DFT results

## YMg2O6P [P212121]
r2SCAN+rVV10 results
atomic volume: 11.5 Å³/atom

## V3CS2 [R-3m]
DFT-r2SCAN results
bulk elastic modulus: 147 GPa

## BiAu8 [P4/nmm]
DFT-r2SCAN results
formation energy: 0.01 eV per atom

## Co5W3B2 [Cmmm]
DFT-r2SCAN results
mass density: 13.37 g/cm3
decomposition energy (negative if stable): 134 meV atom⁻¹
cohesive energy: 6.08 eV per atom
electronic density of states at the Fermi level N(EF): 0.68 per eV per atom

## strontium peroxide [P1], (011) face
DFT-r2SCAN results
remark: perhaps lowered by a distortion
surface energy: 0.58 J m-2

## TiAlN [R3m]
DFT-r2SCAN results
atomic volume: 12.5 Å³/atom

## MgGe2Se5 [P21]
r2SCAN+rVV10 results
atomic volume: 25.7 Å³/atom

## Tl2W2O7 [P-1], (101) surface
DFT-r2SCAN results
VBM depth below vacuum: 6.13 eV

## Au4S [P-1]
r2SCAN+rVV10 results
atomic volume: 19.3 Å³/atom

## zirconia [Pbcn]
r2SCAN+U results
mass density: 5.48 g/cm3
measured: ZrO2 (baddeleyite, P21/c): density = 5.69 g/cm³ (pigment, specific gravity)

## ZrNiF6 [R-3]
r2SCAN+U results
formation energy: -3.39 eV per atom

## Au2Ta2Ge [Cmcm]
DFT-r2SCAN results
magnetic moment: 0.00 Bohr magnetons per atom

## Al2ZnSiN4 [I-4]
DFT-r2SCAN results
formation energy: -1.26 eV per atom

## Ti2GeN [P63/mmc]
PBEsol+DMFT at 600 K with a fixed double counting results
magnetic-ion character at the poorer band edge in DMFT, set to 0 if gapless or if a wide band determines the gap: 0.00 %

## cadmium telluride
r2SCAN+rVV10 results
magnetic moment: 0.00 Bohr magnetons per atom

## Zn3Cu2S4 [P41212]
r2SCAN+rVV10 results
mass density: 4.69 g/cm3
decomposition energy (negative if stable): 48 meV atom⁻¹
cohesive energy: 3.52 eV per atom

## Mo3BN5 [Cm]
DFT-r2SCAN results
magnetic moment: 0.03 Bohr magnetons per atom

## GeV2S7 [P-3m1]
r2SCAN+rVV10 results
mass density: 3.65 g/cm3
decomposition energy (negative if stable): 186 meV atom⁻¹
cohesive energy: 4.12 eV per atom
electronic density of states at the Fermi level N(EF): 0.33 per eV per atom

## InPt2Cs [C2/c]
DFT-r2SCAN results
mass density: 10.28 g/cm3
decomposition energy (negative if stable): 304 meV atom⁻¹
cohesive energy: 3.72 eV per atom
electronic density of states at the Fermi level N(EF): 0.34 per eV per atom

## Pd5CoLa3Sr3As6 [P31m]
DFT-r2SCAN results
bulk elastic modulus: 80 GPa

## In4Zn2HgSe9 [C2]
DFT-HSE06 results
calculated Eg^dir: 1.69 eV

## Na4CdOF4 [P4/mmm], (112) surface
DFT-r2SCAN results
surface energy: 0.57 J m-2

## α-As2Te3 [C2/m]
diffusion Monte Carlo on cohesion (with LDA's fixed nodes, against r2SCAN+rVV10) results
DMC correction to the cohesive energy: -0.14 eV per atom

## Ga2SrGeSiO8 [C2/c]
DFT-r2SCAN results
magnetic moment: 0.00 Bohr magnetons per atom

## Au2MoCO6 [P-1]
r2SCAN+rVV10 results
formation energy: -1.19 eV per atom

## SnCrAuTe5 [Pm]
r2SCAN+rVV10 results
largest local moment: 3.14 μ_B
spontaneous magnetization: 0.00 T
absolute value of the spin polarization at EF: 0.00 %
energetic preference for ferromagnetism over the lowest-lying alternative ordering: -41 meV per magnetic atom

## YScFe2Si2 [P4/nmm], double counting: fixed, bands: r2scan, kelvin: 600
r2SCAN+DMFT at 600 K with a fixed double counting results
magnetic-ion character at the poorer band edge in DMFT, set to 0 if gapless or if a wide band determines the gap: 0.00 %

## AlZr6Ge [P4/mbm]
DFT-r2SCAN results
magnetic moment: 0.00 Bohr magnetons per atom

## Pd2ZnSiO5 [P2221]
DFT-r2SCAN results
formation energy: -1.60 eV per atom

## potassium oxide [Pnma]
DFT-r2SCAN results
G-modulus: 14 GPa
tensile modulus: 35 GPa

## Cr2GaN [P63/mmc]
DFT-PBEsol results
mass density: 7.15 g/cm3
decomposition energy (negative if stable): 13 meV atom⁻¹
electronic density of states at the Fermi level N(EF): 0.68 per eV per atom
measured: density = 6.82 g/cm³ (theoretical density from lattice parameters)

## Ba2SnO3 [Pnma]
DFT-r2SCAN results
magnetic moment: 0.00 Bohr magnetons per atom